Calculated properties

Compound & Symmetry & Case & Functional & Volume [Å³/atom] \\
\hline
hexagonal ReTiS4 & P-6m2, hexagonal & under 6 GPa pressure & rev-vdW-DF2 & 16 \\